Compound	Space group	Case	Functional	Remark	Result
(001) Pd₅Se₄ surface	P2₁/c, no. 14	-	RPBE	-	vacuum work function 5.1 eV
(100) ZnBe₂S₃ surface	Fdd2, no. 43	-	r2SCAN	-	ionization potential (IP) 6.6 eV
(041) Li₂Pt₅Si₃ surface	Cmc2₁, no. 36	-	r2SCAN	-	E_surf 1.3 J m-2
GdNiZn	P-62m, no. 189	-	r2SCAN	-	elastic shear modulus 34 GPa; modulus of elasticity 90 GPa
BaLa8CoSi6O26	P3	-	r2SCAN	-	theoretical smallest valence-to-conduction band separation at the same k-point 2.10 eV
Y2MnIr3	P63/mmc	-	r2SCAN	-	magnetic moment per atom 0.0 μB per atom
AgZn₂InPo₄	I-42m, no. 121	-	r2SCAN+rVV10	-	B0 42 GPa
BaSr4O5	R-3m	-	HSE06	-	theoretical bandgap 4.2 eV
luzonite-type In₀.₂₅Ga₀.₇₅N	-	-	HSE06	-	HSE06 conduction-band complexity factor 1; HSE06 electron effective mass along the lightest direction 0.17 m₀; maximum eigenvalue of the electron effective mass tensor at the HSE06 level 0.17 m₀; smallest HSE06 direct gap between the first and second conduction bands near the band edge 2.13 eV; assured electron Fermi-surface complexity factor Nv*K* at the HSE06 level 1; assured DOS mass md* for electrons from HSE06 0.16 m₀
(10-10) Zr₄AlN₂ surface	P6₃/mmc, no. 194	-	r2SCAN	-	vacuum work function 3.6 eV
Ti₇Sn₃O₂₀	Cmmm, no. 65	substitutional Al on the Ti site	r2SCAN, against HSE06's band edges	-	donor CTL below the CB minimum 3.06 eV; ionisation energy of the defect's deepest level with respect to the closer band edge 0.36 eV; acceptor level above the VBM 0.36 eV
(112) ordered Ag₂Te₀.₅S₂.₅ surface	I4/m, no. 87	-	r2SCAN	-	vacuum work function 5.3 eV
CsBS2	Immm	(112) surface	r2SCAN	-	E_surf 0.1 J m-2
FePd₄	I4/m, no. 87	-	r2SCAN	-	E_form -0.1 eV/atom
Sc2CoCuSn2	P3m1	-	r2SCAN	-	mass per unit volume 6.60 g/cm³; ΔE vs. competing phases 41 meV atom⁻¹; cohesion energy 4.37 eV/atom; electronic density of states at the Fermi level N(EF) 0.46 per eV per atom
TaW	Cmmm	(110) surface	r2SCAN	-	vacuum work function 4.4 eV
NaPbBi2	Cmm2	-	r2SCAN	-	elastic shear modulus 10 GPa; modulus of elasticity 28 GPa
(001) La₃AgSn₃ surface	C2/m, no. 12	-	PBEsol	-	E_surf 0.9 J m-2
AgZn₂GaS₄	I-42m, no. 121	-	r2SCAN	-	E_form -0.8 eV/atom
KY2AgS4	Cmcm	-	r2SCAN+rVV10	-	volume per atom 24 A^3/atom
(110) Au₂Ge surface	Pbcn, no. 60	-	r2SCAN	-	vacuum work function 4.8 eV
Co₃O₂(BO₃)	Pbam, no. 55	-	r2SCAN+U	-	magnetic moment per atom 0.3 μB per atom
Tl₂Ni₃S₄	Fmmm, no. 69	-	r2SCAN	-	mass per unit volume 6.33 g/cm³; ΔE vs. competing phases -15 meV atom⁻¹; cohesion energy 3.81 eV/atom
CaV₃O₈	P2₁/m, no. 11	-	HSE06	-	theoretical bandgap 1.9 eV
ScCu₃	Pm-3m, no. 221	-	r2SCAN	-	E_form 0.0 eV/atom
Sc2In4O9	P-3c1	-	a search for hops corrected in HSE06 (with a learned potential, which alone relaxed some or all structures)	-	copper interstitial migration energy along the most favorable pathway (HSE06) 1.37 eV
9R-BaMnO3	R-3m	-	r2SCAN	-	E_form -2.6 eV/atom
Hf₃Fe₂Si₃	Cmcm, no. 63	-	r2SCAN	-	elastic shear modulus 100 GPa; modulus of elasticity 248 GPa
Sr₂N (strontium subnitride)	R-3m, no. 166	-	rev-vdW-DF2	-	energy barrier for interlayer sliding 0.69 meV Å⁻²; interlayer sliding barrier (at the harder gap if there are two) 0.69 meV Å⁻²
LiSnTe₂	C2/c, no. 15	-	r2SCAN	-	mass per unit volume 5.67 g/cm³; ΔE vs. competing phases 28 meV atom⁻¹; cohesion energy 2.90 eV/atom; electronic density of states at the Fermi level N(EF) 0.37 per eV per atom
TiXe₁₅N₁₆H₁₆O₄₈F₃₂	Cm, no. 8	-	r2SCAN+D4	-	theoretical bandgap 0.0 eV
MnZr7(P2O7)8	P-1	-	PBE0	the magnetic order is undecided	largest site-resolved magnetic moment 2.52 Bohr magnetons; volume magnetization μ0M 0.03 T